Computed values

| Crystal | Space group | Case | Functional | Remark | Result |
|---|---|---|---|---|---|
| YAgSSe | R-3m | - | PET-MAD-S 1.6 (machine-learned potential) | - | volume 23 Å³/atom |
| Cu2HfSc3 | P4/mmm | neutral V_Cu center, 24-atom cell, from the pure elements | DFT (PBEsol) | - | formation energy 1.2 eV |
| Ba5Ta4O15 | P-3m1 | Ru substituting for Ta (3-fold site), 1 in 4 | BLYP | - | net spin moment of the cell 3.003 μB; largest spin moment on one atom 1.743 μB |
| RbNaMgO2 | - | (001) film, about 9 Å thick (on the ordered crystal's own axes), with Tl for the outermost Rb | HSE06 hybrid DFT | - | calculated band gap 3.1 eV |
| Sb2STe2 | Pm | - | MACE-MPA-0+D3(BJ) (machine-learned potential) | without LO-TO splitting | highest zone-center phonon frequency 226 cm-1 |
| ordered Hf0.5Zr0.5SeTe | P3m1 | Sc_Zr center (site 1 of 2), 1 in 6 | r2SCAN+D3(BJ) | - | density of states within about 0.4 eV of the Fermi level 0.167 states/eV per atom |
| orthorhombic lanthanum scandate | - | S_O center (4-fold site), 1 in 24 | r2SCAN+D3(BJ) | - | substitution energy 3.9 eV |
| NiPdCo6 | P3m1 | - | DFT (PBEsol) | - | bulk modulus 231 GPa |
| Hf7Ta | Im-3m | - | HISS | - | calculated band gap 0.0 eV |
| MgPbBaF6 | Cmcm | - | r2SCAN meta-GGA | - | formation energy -3.6 eV/atom |
| hexalithium uranate | R-3m | Cl_O center, 1 in 24 | DD-r2SCANH | doubtful | calculated widest gap near the Fermi level 4.290 eV |
| Sn2Li6SiF18 | P3 | - | r2SCAN meta-GGA | - | energy of mixing from Li2SnF6 and Li2SiF6 in the P321 structure 6.013 meV/atom |
| ordered In0.8Al0.2As0.8Sb0.2 | I-4m2 | neutral As_i center, 30-atom cell, from the pure elements | AM05 | doubtful: it includes the strain energy of another functional's geometry | formation energy 2.1 eV |
| Al2MgBa | C2/m | - | r2SCAN+SOC | - | density of states within about 0.4 eV of the Fermi level 0.612 states/eV per atom |
| NiBa2N2 | I4/mmm | - | r2SCAN meta-GGA | - | largest spin moment on one atom 1.083 μB |
| MoW2Ta2S10 | - | neutral V_Ta center (site 1 of 2) in a sheet, 30-atom cell | optPBE-vdW | - | work function 6.0 eV |
| ordered HfZrMo0.5W0.5Ir | P-4m2 | - | r2SCAN meta-GGA | - | calculated band gap 0.0 eV |
| vanadium diselenide | P-6m2 | two-dimensional (2D) nanosheet, 1 layer | optB88-vdW | - | electron affinity 5.5 eV |
| beta-platinum dioxide(110) | - | 9.5 Å film | HSE12 | - | work function 7.7 eV |
| Al2AgAu2Sr(10-10) | P-3m1 | 11.5 Å film | TM | - | calculated band gap 0.0 eV |
| BiAgSBr2 | Cmcm | As_S center, 1 in 6 | DFT-LDA | - | calculated gap between filled and empty levels 0.000 eV |
| BeZnS2 | Pmc21 | (010) surface, 6.3 Å film | HSEsol | - | calculated smallest direct gap 4.246 eV |
| Sn2Te5 | C2/m | - | DFT-LDA | - | calculated band gap 0.5 eV |
| HfVGe | P4/nmm | (100) surface, 7.3 Å film | rev-vdW-DF2 | - | calculated band gap 0.0 eV |